Calculated properties

At the r2SCAN level, Zr12PdZn3 in P4/mmm shows a Zr 4d orbital occupancy per atom of 3.2, a band center ε_4d − EF of occupied Zr states of -1.32 eV, a Pd 4d orbital occupancy per atom of 9.2, a band center ε_4d − EF of occupied Pd states of -3.21 eV, a Zn 3d orbital occupancy per atom of 9.9 and a band center ε_3d − EF of occupied Zn states of -6.71 eV.

According to r2SCAN+rVV10, C14H34N4O4 in P-1 has a N 2p orbital occupancy per atom of 4.2 and a centroid of the occupied N 2p PDOS (E_VBM = 0) of -4.48 eV.

According to r2SCAN, tetragonal LaRuAsO in #129 has a La 5d orbital occupancy per atom of 1.4, a band center ε_5d − EF of occupied La states of -4.13 eV, a La 4f orbital occupancy per atom of 0.2, a band center ε_4f − EF of occupied La states of -3.28 eV, a Ru 4d orbital occupancy per atom of 7.5 and a band center ε_4d − EF of occupied Ru states of -2.29 eV.

At the r2SCAN level, orthorhombic LaNb₈O₁₄ in #55 shows a La 5d orbital occupancy per atom of 1.0, a band center ε_5d − EF of occupied La states of -6.32 eV, a La 4f orbital occupancy per atom of 0.2, a band center ε_4f − EF of occupied La states of -4.58 eV, a Nb 4d orbital occupancy per atom of 3.2 and a band center ε_4d − EF of occupied Nb states of -4.36 eV.

According to r2SCAN, hexagonal Mg₃Pd₂PtGa₃ in #189 has a Ga 4p orbital occupancy per atom of 2.5 and a band center ε_4p − EF of occupied Ga states of -3.54 eV.

According to r2SCAN, rhombohedral Hf₅Al₂C₃ in #166 has a Hf 5d orbital occupancy per atom of 2.9, an Al 3p orbital occupancy per atom of 2.3, a band center ε_3p − EF of occupied Al states of -2.23 eV, a C 2p orbital occupancy per atom of 3.3 and a band center ε_2p − EF of occupied C states of -3.37 eV.

At the r2SCAN+U+rVV10 level, monoclinic Cs₆ZnCoO₅ in #8 shows an O 2p orbital occupancy per atom of 5.3 and a centroid of the occupied O 2p PDOS (E_VBM = 0) of -1.85 eV.